Calculated properties

According to SevenNet-l3i5+D3(BJ) (machine-learned potential), LiH2N (space group #113) has a ΔEf of -0.55 eV atom⁻¹. Measurements on LiH2N (I-4) find a formation enthalpy of -179.6 kJ/mol.